1. Fe3CoB4 (Cm): PET-OMat-S (machine-learned potential) (remark: doubtful: the cell and its end members may not have kept one structure) mixing energy relative to FeB and CoB in the Cmcm structure 14.87 meV/atom